First-principles data

HSE06 run on orthorhombic RbAuSe (100) surface (Cmcm), 10.1 Å thin film finished: mean NN distance = 2.772 Å, vertical distance between the film's topmost and bottommost nuclei = 6.965 Å, shortest interatomic distance = 2.431 Å
GGA-PBEsol run on UPt2Sn (P63/mmc), (11-20) surface, 8.3 Å film finished: mean NN distance = 2.665 Å, vertical distance between the film's topmost and bottommost nuclei = 6.511 Å, shortest interatomic distance = 2.617 Å
HSE06+D3 run on rhombohedral Sn3S4Se2 (R3), sheet, 2 ML finished: mean NN distance = 2.587 Å, thickness excluding van der Waals radii = 9.259 Å, mean interlayer distance = 6.225 Å
r²SCAN run on tetragonal Y4Al2O (100) surface (I4/mmm), 11.4 Å thin film finished: mean NN distance = 2.642 Å, vertical distance between the film's topmost and bottommost nuclei = 9.546 Å, shortest interatomic distance = 2.263 Å